Calculated properties

* TaNbCo<sub>6</sub>Al<sub>4</sub> (space group I4/mmm), (001) plane strained biaxially by -1.5%: DFT-r2SCAN strain normal to the (001) plane 1.238 %